Simulation summary

With ωB97M-V//ωB97X-D3(BJ), we obtain for gaseous ZrCl(OtBu) (name: (tert-butoxo)chlorozirconium) (remark: not checked against measurements; a ground state's spin is unsure) an adiabatic electron affinity (AEA) of 1.15 eV.
With ωB97M-V//ωB97X-D3(BJ), we obtain for gaseous C2H3Cl (name: chloroethylene) (remark: not checked against measurements; the ion is at best metastable) an EA (adiabatic, anion made up of loosely associated fragments) of -0.13 eV.
Calculations on gaseous SiH2(tBu) (name: (tert-butyl)dihydridosilicon) with PBE0-D3(BJ)//ωB97X-D3(BJ) (remark: this method's mean absolute error is over its lab check's limit) yield an adiabatic electron affinity (AEA) of 1.21 eV.
Calculations on gaseous BN (name: boron mononitride) with r2SCAN-D4//ωB97X-D3(BJ) (remark: this method's mean absolute error is over its lab check's limit) yield an adiabatic electron affinity (AEA) of 2.94 eV.
Calculations on gaseous GeMe3Br (name: bromotrimethylgermane) with B2GP-PLYP-D3(BJ)//ωB97X-D3(BJ) (remark: not checked against measurements; the ion is at best metastable; a dipole-bound anion wouldn't show in this basis) yield an EA (adiabatic, anion made up of loosely associated fragments) of -0.23 eV.
Calculations on gaseous SiHFClBr (name: bromochlorofluorosilane) with PBE0-D3(BJ)//ωB97X-D3(BJ) (remark: not checked against measurements) yield an adiabatic electron affinity (AEA) of 0.62 eV and a negative-ion vertical detachment energy of 2.71 eV.
With B2GP-PLYP-D3(BJ)//ωB97X-D3(BJ), we obtain for gaseous SeCl3 (name: selenium trichloride) an adiabatic electron affinity (AEA) of 3.95 eV.
Calculations on gaseous SiF4 (name: silicon tetrafluoride) with ωB97M-V//ωB97X-D3(BJ) (remark: the ion is at best metastable) yield an adiabatic electron affinity (AEA) of -0.36 eV.